Calculations on orthorhombic TiSiO4 in Cmmm with LDA yield a hole mass (harmonic mean over directions) of 1.900 m_e.